DFT results

| crystal | symmetry | method | remark | energy of mixing from ZrCl4 and ZrBr4 in the P2/c structure [meV/atom] |
|---|---|---|---|---|
| Zr2Br3Cl5 | P1 | DFT-LDA | - | 2.914 |
| Zr2Br7Cl | P1 | TPSS | doubtful: it includes the strain energy of another functional's geometry | -0.129 |
| Zr₂Br₅Cl₃ | P1 | PBE+D3(BJ) | - | 2.618 |